* rutile titania [P4₂/mnm], Re substituting for Ti, net magnetization 0 μB (q = +3), 1 μB (q = +2): r²SCAN (remark: depends on the cell's size; from an extrapolated curve; such barriers missed their lab check, and real ones can be far lower) classical thermal barrier for electron capture from the 1D configuration-coordinate model, starting charge state +3 0.00 eV, Marcus barrier for electron capture in charge state +3 0.00 eV
* MoCl5 adsorbed on bare Ta(110), coverage 0.81 per nm², intact: vdW-DF2 (remark: the same calculation in r2SCAN+rVV10 missed its lab check; at best metastable, as a reacted form is lower in r2SCAN+rVV10) adsorption energy E_ads (negative = exothermic) -5.89 eV
* w-aluminum nitride, complex formed by Mg substituting for Al and Mg substituting for Al, charge +1, spin 3/2, about C1 symmetry, nucleus: Al with 4 N at 1.86 to 1.91 Å, 3.74 Å from the atom with the most spin: DD-PBE0 on HSE06 geometries ²⁷Al quadrupolar coupling constant 5.36 MHz, spin density integrated over the atom's Voronoi cell -0.002 electrons
* H₂O₂-driven aqueous oxidation of the Si-C bond of the cluster Si(OH)₂F-CH₂SiH₃, modelling SiC or SiCO, multistep oxidation in 1 M etchant with 3 extra explicit solvent waters: r²SCAN-D4/SMD//B3LYP-D4 (remark: this method missed its lab check; the change with temperature is unreliable) log10 of the per-bond transition state theory rate in s⁻¹ at 80 °C in 1 M etchant -2.2
* In-Ga-Zn oxide (amorphous, 1:4:1 metal atomic ratio), O atom (bonded to 3 Ga; 3.75 Å from the defect) at an O vacancy holding one H (charge +1; as H on metal; the missing O was bonded to 2 Ga; nearest metals Ga at 1.8 Å, Ga at 2.4 Å, Zn at 2.7 Å, Ga at 2.9 Å and Zn at 3.0 Å): LAK on r²SCAN geometries (remark: such values missed their lab check; a learned potential made the glass) ¹⁷O QCC (C_Q) 4.72 MHz
* α-quartz SiO2 [P3221], As on Si's site next to C on O's site, net spin 1 μB at charge +2 and 0 μB at charge +1: r²SCAN (remark: it has rearranged away from the named sites; the same atoms are lower as another defect) generalized coordinate change ΔQ, charge states +2/+1 2.62 amu^½ Å, maximum ionic displacement between the +2 and +1 charge states 0.20 Å
* amorphous In-Zn oxide (In:Zn = 5:1), O atom (bonded to 3 In and 1 Zn; 3.93 Å from the defect) at interstitial H (charge -1; as a hydroxyl; nearest metals Zn at 2.5 Å, In at 2.6 Å, In at 2.6 Å, In at 2.7 Å and In at 3.1 Å): r²SCAN (remark: not checked against measurements; a learned potential made the glass; it may ionize in a larger cell; metals trap two of the electrons, and in HSE06 such forms are almost never as stable as charge +1; includes a lasting rearrangement of the glass; without the cell's charged background, about 0.2 eV higher per unit of positive charge; with the core hole its sign may differ) initial-state O 1s core-level binding energy shift relative to the O average in the defect-free film 0.32 eV, defect-induced initial-state shift in the O 1s binding energy of the same atom -0.12 eV
* monoclinic HfO₂(010) slab contacted on both sides by TiN(001), O atom (bonded to 1 Si at 1.68 Å, 2 Hf at 2.18 to 2.26 Å and 1 Ti at 2.34 Å; bonded to the added Si; 2.3 Å into the monoclinic HfO2(010) from the electrode's outer plane) at Si on Hf's site (3.1 Å into the monoclinic HfO2(010) from the electrode's outer plane) in a stack: PBEsol ΔSCF on r²SCAN geometries (remark: atoms' shifts narrowly missed their lab check; one small model of the interface; the stack has a lower, rebuilt form; includes a wider rearrangement of the stack; the oxide's binding energies are probably too high) O 1s BE (vs. E_F, calibrated to one measured line) 532.69 eV
* orthorhombic Hf0.5Zr0.5O2 between TiN(111) electrodes, Ti atom (bonded to 2 O at 2.01 to 2.12 Å, 3 N at 2.07 to 2.16 Å and 1 Al at 2.88 Å; bonded to the added Al; in the electrode's outer plane that the polarization points towards) at Al on Zr's site (2.8 Å into the orthorhombic Hf0.5Zr0.5O2 from the electrode's outer plane that the polarization points towards) in a stack: LAK ΔSCF on r²SCAN geometries (remark: atoms' shifts narrowly missed their lab check; one small model of the interface; the stack's own moments are left out) E_B(Ti 2p, with defect) − E_B(Ti 2p, same atom without defect) 0.18 eV
* gaseous SiMe(NC4H8), name: methyl(pyrrolidino)silicon: G0W0@ωB97X-D3(BJ)//ωB97X-D3(BJ) binding energy of occupied level 7, counted from the highest, with levels of like energy grouped 14.0 eV, binding energy of occupied level 8, counted from the highest, with levels of like energy grouped 14.4 eV, binding energy of occupied level 9, counted from the highest, with levels of like energy grouped 15.0 eV, binding energy of occupied level 10, counted from the highest, with levels of like energy grouped 16.7 eV, binding energy of occupied level 11, counted from the highest, with levels of like energy grouped 17.3 eV, binding energy of occupied level 12, counted from the highest, with levels of like energy grouped 19.5 eV
* iridium monosilicide [Pnma], structure type MnP, b < a < c, shear plane (001), shear direction [010], all other σ_ij = 0: r²SCAN normal strain ε_n across the shear plane at γ = 1.4% 0.0 %, normal strain ε_n across the shear plane at γ = 3.5% 0.1 %, normal strain ε_n across the shear plane at γ = 7% 0.6 %, normal strain ε_n across the shear plane at γ = 10.5% 1.4 %, normal strain ε_n across the shear plane at γ = 12.2% 2.4 %, normal strain ε_n across the shear plane at γ = 13% 3.2 %
* otherwise H-terminated Si(001)-2×1, band of the antisymmetric Ge-H stretch of GeH3 bonded to Ge (2 modes per cell) at the reacting site after the step Ge2H6(g) → Ge2H5* + H* (at the two atoms of one dimer (bare Si and bare Ge)), 2.4 nm² surface cell: rev-vdW-DF2 (remark: the product may have lower forms) avg. bond length (stretching bonds) 1.540 Å